DFT results

Crystal & Space group & System & Theory & Remark & E_f [eV per atom] \\
\hline
MnSeS & P-3m1 & superlattice, 4/4 stacking & mBEEF & doubtful: it includes the strain energy of another functional's geometry & -0.58 \\
FeCoPd3 & R3m & - & TM & doubtful: it includes the strain energy of another functional's geometry & 0.03 \\